First-principles data

Al(CH3CH(CH2)CH3)3 adsorbed on Al/Sc-terminated Al3Sc(111) precovered with 6.9 Cl per nm², slab area 2.03 × 10⁻¹⁴ cm² per cell; r2SCAN+rVV10//rev-vdW-DF2 (remark: the same calculation in rev-vdW-DF2 missed its lab check on clean surfaces); E_ads (negative if bound): -0.88 eV
(0001) surface of β-Si3N4 with NH2 and NH coverages of 6.0 and 6.0 nm⁻², adsorbed product of the step N-SiH(NMe2)2* + H → N-SiH(NMe2)* + HNMe2 (earlier: SiH(NMe2)3 binds at N-H and loses NMe2 as HNMe2), 0.67 nm⁻² coverage; r2SCAN on r2SCAN+rVV10 geometries (remark: the product may have lower forms); ΔE_vac relative to the adsorbate-free surface: 0.16 eV
TaC (Fm-3m), free-standing 0.64 nm thick (111) film, 5 atomic layers, both faces Ta-terminated; PBEsol + non-self-consistent spin-orbit coupling on rescaled r2SCAN geometries; electronic density of states at the Fermi energy, N(EF): 0.706 states/(eV atom)
4H-SiC (P6_3mc), Si-site vanadium paired with a C vacancy defect, 4H polytype, charge +2, spin 1/2, on the hexagonal site of C and the quasi-cubic site of Si, about Cs symmetry, nucleus: Si with 4 C at 1.87 to 1.89 Å, 3.11 Å from the atom with the most spin, mean of 2 alike; r2SCAN on HSE06 geometries; integrated spin magnetization in the atom's Voronoi volume: 0.007 electrons
gaseous PtCl2(cod), name: dichloro(1,5-cyclooctadiene)platinum; ωB97M-V//ωB97X-D3(BJ); weight of Cl-centered 3p orbitals in the vertical-ionization hole orbital: 61 %; weight of Pt-centered 5d orbitals in the vertical-ionization hole orbital: 32 %; weight of C-centered 2p orbitals in the vertical-ionization hole orbital: 4 %; rms radius of the orbital vacated by ionization without geometry relaxation: 2.0 Å
clean α-Al2O3(0001), reaction Al* + 3 HCl(g) + DME(g) → Al vacancy holding 3 H + AlCl3(DME)(g) (DME = 1,2-dimethoxyethane) at a top Al atom (originally bonded to 3 O), periodic surface cell, 1.37 nm² in area; r2SCAN+rVV10 (remark: not checked against measurements); ΔE_rxn per atom removed (overall reaction): -2.86 eV
bare Cu(111) facet, reaction F* + SiF3* → SiF4 (ligand's removal by a reducing agent's fragment; following SiF4 → SiF3* + F*; the grafted Si is bonded to two Cu of the surface), slab model with a 0.88 nm² lateral cell; r2SCAN+rVV10; ZPE correction to the barrier: -0.01 eV; zero-point correction to ΔE_rxn, to the separated products: 0.04 eV
amorphous In-Ga-Zn oxide (In:Ga:Zn = 1:1:2), Ga atom (neighbours O at 1.86, 1.90, 1.94, 2.05 and 2.07 Å; nearest metal Ga at 2.77 Å; 2.53 Å from the defect) at interstitial H (charge +1; as a hydroxyl; nearest metals Ga at 2.5 Å, In at 2.6 Å, In at 2.7 Å, Ga at 2.9 Å and Zn at 3.0 Å); LAK on r2SCAN geometries (remark: such values missed their lab check; a learned potential made the glass); nuclear quadrupole coupling constant C_Q of ⁷¹Ga: 13.4 MHz; asymmetry parameter η of the electric field gradient tensor: 0.70
dissociation of adsorbed SiH4 into adsorbed SiH3 and H on the Nb-covered, Si-terminated NbSi2(10-12) surface (16.9 Nb nm⁻²), slab area 1.53 × 10⁻¹⁴ cm² per cell; harmonic transition-state theory on optB88-vdW//rev-vdW-DF2 (remark: the same calculation in rev-vdW-DF2 missed its lab check on clean surfaces' barriers; the surface itself rearranges; counts from the reactant's rearranged layer; the layer is metastable); log10 of the reaction probability per incident gas molecule at 300 °C: 0.0
bimolecular gas-phase insertion step GeH2 + SiH(CH3)3 → CH3GeH2SiH(CH3)CH3; r2SCAN-D4//ωB97X-D3(BJ); ΔrH(298 K): -169.4 kJ mol⁻¹
indium zinc oxide (amorphous, 1 In per 2 Zn), O atom (bonded to 1 In and 3 Zn; 3.06 Å from the defect) at an O vacancy holding one H (charge +1; as H on metal; the missing O was bonded to 3 In and 2 Zn; nearest metals Zn at 1.9 Å, In at 2.1 Å, In at 2.5 Å, In at 2.7 Å and Zn at 2.7 Å); LAK on r2SCAN geometries (remark: such values missed their lab check; a learned potential made the glass); C_Q(¹⁷O): 2.38 MHz
A-La2O3, La-site Si paired with La-site Si, charge 0, atom: Si with 4 O at 1.64 to 1.67 Å, part of the defect; r2SCAN ΔSCF (remark: such values missed their lab check; the frozen core may make Si's shifts 10 to 20% too large); ΔEB(Si 2p) relative to Si_La (q = +1): -0.38 eV; initial-state component of the Si 2p XPS chemical shift, referenced to silicon substituting for lanthanum in the +1 charge state: -0.37 eV; core-hole screening contribution to the Si 2p binding-energy shift with respect to substitutional Si_La with charge +1: -0.01 eV
gas-phase reaction MoCl5 + SiH3OH → Mo(OSiH3)Cl4 + HCl, second reactant: a molecular model of a lone silanol, in its smallest model; surface modeled: silica; ωB97X-D3(BJ); reaction entropy change ΔS at 298 K and a pressure of 1 bar: -19.9 J/(mol K); ΔZPVE from reactants to products: -7.8 kJ mol⁻¹
indium gallium oxide (amorphous, 1 In per 2 Ga), O atom (bonded to 2 In and 1 Ga; to 3 In and 1 Ga without the defect; 2.20 Å from the defect) at an O vacancy (charge +2; the missing O was bonded to 1 In and 2 Ga; nearest metals Ga at 2.4 Å, In at 2.5 Å, Ga at 2.5 Å, In at 3.1 Å and Ga at 3.6 Å); LAK on r2SCAN geometries (remark: such values missed their lab check; a learned potential made the glass; includes a lasting rearrangement of the glass); C_Q(¹⁷O): 5.18 MHz
clean monoclinic ZrO2(-111) surface, Cl atom (in Cl5W; bonded to W; Cl-W 2.27 Å; one of 2 alike) of reacted WCl6 (split into Cl5W (on O and Zr) and Cl (on Zr)), 0.75 nm⁻² coverage; r2SCAN on r2SCAN+rVV10 geometries (remark: other products may be lower; less sure, as electrons probably drifted into a level that the hole pulls down); q_Bader(Cl) with the core hole (hole charge included): 0.11 e; gain in QTAIM electron population of the adsorbate due to the core hole (exaggerates the charge transfer): 0.25
a bilayer of SnSSe (S-Sn-Se from the bottom) on HfSe2 sliding from AbC AbC to AbC BcA stacking, sites lettered from the bottom, anions in capitals, strained to a common lattice; LDA (remark: not checked against measurements); in-plane lattice constant: 3.685 Å
interstitial C near the interface of HfO2/SiO2 on Si(001) (model 2), 0.1 Å into the amorphous SiO2 from interface 3, the second interface of SiO2 with HfO2, bonded to 2 O + 1 Si at charge +2, bonded to 1 Hf + 1 O + 1 Si at charge -1; HSE06 (remark: one site in one model; this method missed its lab check); C-13 isotropic hyperfine constant (A_iso) on the maximum-spin atom, charge state +1: 137.6 MHz
Ir in place of one Ru atom 0.8 Å below the stepped Ru(10-15) surface; rev-vdW-DF2; vertical position of Ir above the clean surface's outermost atoms: -0.72 Å; Ir off-centering distance: 0.04 Å; shortest d(Ir–Ru): 2.61 Å; Bader charge of the iridium atom: -0.36 e; largest atomic displacement in the host lattice: 0.02 Å
InP (F-43m), ordered alloy with B on 1 of 8 In sites, neutral In7BP8 cell of symmetry F-43m, in tension along [111], other stresses relaxed; r2SCAN (remark: the structure may change to another form before the highest stress); ε_trans along [1-10] at ε_axial = +20.3%: -2.2 %; ε_trans along [1-10] at ε_axial = +21.4%: -2.2 %; ε_trans along [1-10] at ε_axial = +22.8%: -2.2 %; ε_trans along [1-10] at ε_axial = +25.3%: -2.1 %
V2N (P-31m), interstitial Au; r2SCAN; net Bader charge of gold: -1.51 e; μ(Au): 0 μB; V_rel: 22.4 Å^3; closest Au-V contact: 2.32 Å
HI(ads) on (Al,Rh)-terminated RhAl(110) with I preadsorbed at 4.9 nm⁻², slab area 1.01 × 10⁻¹⁴ cm² per cell; RPBE//rev-vdW-DF2 (remark: the same calculation in rev-vdW-DF2 missed its lab check on clean surfaces; an adsorbed state may be short-lived; it binds differently on the clean surface); change in adsorption energy relative to the clean surface (positive = weaker binding): 0.33 eV
otherwise hydrogen-terminated Si(110) surface, reaction SiH3CH3(g) → SiH3* + CH3* (dissociative adsorption) at two top atoms that face each other across a trough (bare Si and bare Si), slab model with a 1.25 nm² lateral cell; r2SCAN+rVV10 (remark: this method missed its lab check on barriers); energy barrier measured from the adsorbed state: 0.63 eV; TS energy vs. separated reactants: 0.39 eV; backward reaction barrier: 2.60 eV; overall reaction barrier, maximum energy rise from any state to a subsequent state: 0.63 eV
bare (111)-oriented gold surface, ordered monolayer of the carboxylic acid C12H22O2 (R-COOH → RCOO* + ½ H2, R = undec-10-enyl), 2-molecule cell, 3.92 molecules/nm²; optB88-vdW on rev-vdW-DF2 geometries (remark: not checked against measurements; without the herringbone reconstruction); monolayer formation energy per molecule from the uncoated substrate and the vapor (negative values favorable): -0.97 eV
LaCl3(10-10) surface, reaction La(SCH3)2* + Cl* → La vacancy + LaCl(SCH3)2(g) at a top La atom (originally bonded to 8 Cl), periodic surface cell, 1.96 nm² in area; r2SCAN+rVV10 (remark: not checked against measurements); etch product desorption energy: 5.76 eV